We ran r2SCAN+rVV10 on BiSbTe₃ (space group #10) and found that its Te 5s orbital occupancy per atom is 1.9, its VBM-referenced center of mass of the occupied Te 5s partial DOS is -11.11 eV, its Te 5p orbital occupancy per atom is 4.3 and its VBM-referenced center of mass of the occupied Te 5p partial DOS is -2.60 eV. When DyRu₂Zn₂₀ (space group #227) is calculated with DFT-r2SCAN, the shear modulus is 61.3 GPa, the tensile modulus is 154 GPa, the transverse contraction ratio is 0.26, the ρ_calc is 8.00 g/cm3, the incompressibility K is 107 GPa and the universal anisotropy index (5G_V/GR + KV/KR − 6) is 0.04.